Computed values

Compound  Space group  Theory  Remark  Highest phonon wavenumber at q = 0 (without LO–TO splitting) [cm^-1]
Cs2N2SZn3  P6/mmm  AM05  without LO-TO splitting  837